[r2SCAN+rVV10 with HSE06 band edges] InSe on WSeS: electron barrier from WSeS into InSe = -0.056 eV
[r2SCAN+rVV10 with HSE06 band edges] vertical GeSe/InSe heterostructure of monolayers: electron barrier from InSe into GeSe = 0.881 eV
[r2SCAN+rVV10 with HSE06 band edges] vertical GaS/SnSe2 heterostructure of monolayers: electron barrier from SnSe2 into GaS = 1.522 eV
[r2SCAN+rVV10 with HSE06 band edges] vertical SnS/WSi2N4 heterostructure of monolayers: electron barrier from WSi2N4 into SnS = 0.097 eV
[r2SCAN+rVV10 with HSE06 band edges] Mo0.5W0.5Te2 on MoSe2: electron barrier from MoSe2 into Mo0.5W0.5Te2 = 0.122 eV
[r2SCAN+rVV10 with HSE06 band edges] InSe on MoO3 (remark: unreliable, as it has next to no gap): electron barrier from MoO3 into InSe = 1.677 eV
[r2SCAN+rVV10 with HSE06 band edges] vertical ZnPS3/WSi2N4 heterostructure of monolayers: electron barrier from WSi2N4 into ZnPS3 = -0.376 eV
[r2SCAN+rVV10 with HSE06 band edges] vertical WSi2N4/PtS2 heterostructure of monolayers: electron barrier from PtS2 into WSi2N4 = 1.306 eV
[r2SCAN+rVV10 with HSE06 band edges] vertical GaGeTe/HfSeS heterostructure of monolayers: electron barrier from HfSeS into GaGeTe = 0.913 eV
[r2SCAN+rVV10 with HSE06 band edges] vertical PtSTe/MoSe2 heterostructure of monolayers: electron barrier from MoSe2 into PtSTe = 0.033 eV
[r2SCAN+rVV10 with HSE06 band edges] vertical Mo0.5W0.5Te2/PtSe2 heterostructure of monolayers: electron barrier from PtSe2 into Mo0.5W0.5Te2 = 0.327 eV
[r2SCAN+rVV10 with HSE06 band edges] vertical ZrSeS/Mo0.25W0.75Te2 heterostructure of monolayers (remark: unreliable, as it has next to no gap): electron barrier from Mo0.25W0.75Te2 into ZrSeS = -1.132 eV
[r2SCAN+rVV10 with HSE06 band edges] WSeTe on PdS2: electron barrier from PdS2 into WSeTe = 0.756 eV
[r2SCAN+rVV10 with HSE06 band edges] PtSSe on PdS2: electron barrier from PdS2 into PtSSe = 0.120 eV
[r2SCAN+rVV10 with HSE06 band edges] vertical ZrSSe/SiH heterostructure of monolayers (remark: unreliable, as it has next to no gap): electron barrier from SiH into ZrSSe = -2.295 eV
[r2SCAN+rVV10 with HSE06 band edges] vertical PbFI/MoSSe heterostructure of monolayers: electron barrier from MoSSe into PbFI = -0.530 eV
[r2SCAN+rVV10 with HSE06 band edges] vertical arsenene/SnSe2 heterostructure of monolayers: electron barrier from SnSe2 into arsenene = 1.477 eV
[r2SCAN+rVV10 with HSE06 band edges] WSeS on Mo0.5W0.5S2: electron barrier from Mo0.5W0.5S2 into WSeS = -0.003 eV
[r2SCAN+rVV10 with HSE06 band edges] vertical PtS2/WS2 heterostructure of monolayers: electron barrier from WS2 into PtS2 = -0.454 eV
[r2SCAN+rVV10 with HSE06 band edges] WSeTe on MoSSe: electron barrier from MoSSe into WSeTe = 0.421 eV
[r2SCAN+rVV10 with HSE06 band edges] vertical PtTeSe/WSe2 heterostructure of monolayers: electron barrier from WSe2 into PtTeSe = -0.918 eV
[r2SCAN+rVV10 with HSE06 band edges] vertical PtSeS/WTeSe heterostructure of monolayers: electron barrier from WTeSe into PtSeS = -0.620 eV
[r2SCAN+rVV10 with HSE06 band edges] In2Se3-down on In2Se3-up (remark: unreliable, as it has next to no gap): electron barrier from In2Se3-up into In2Se3-down = 1.236 eV
[r2SCAN+rVV10 with HSE06 band edges] Sb2Te2Se on PtSTe: electron barrier from PtSTe into Sb2Te2Se = -0.608 eV
[r2SCAN+rVV10 with HSE06 band edges] vertical WSSe/WS2 heterostructure of monolayers: electron barrier from WS2 into WSSe = 0.466 eV
[r2SCAN+rVV10 with HSE06 band edges] vertical ZrS3/phosphorene heterostructure of monolayers: electron barrier from phosphorene into ZrS3 = -0.788 eV
[r2SCAN+rVV10 with HSE06 band edges] vertical SnS2/BiOI heterostructure of monolayers: electron barrier from BiOI into SnS2 = -0.137 eV
[r2SCAN+rVV10 with HSE06 band edges] Mo0.5W0.5Se2 on HfS2: electron barrier from HfS2 into Mo0.5W0.5Se2 = 1.168 eV
[r2SCAN+rVV10 with HSE06 band edges] WTe2 on SnS: electron barrier from SnS into WTe2 = -0.681 eV
[r2SCAN+rVV10 with HSE06 band edges] vertical Mo0.25W0.75Te2/PtSTe heterostructure of monolayers: electron barrier from PtSTe into Mo0.25W0.75Te2 = 0.078 eV
[r2SCAN+rVV10 with HSE06 band edges] vertical PtSSe/WSi2N4 heterostructure of monolayers: electron barrier from WSi2N4 into PtSSe = -0.904 eV
[r2SCAN+rVV10 with HSE06 band edges] vertical HfS2/PdSe2 heterostructure of monolayers: electron barrier from PdSe2 into HfS2 = -1.081 eV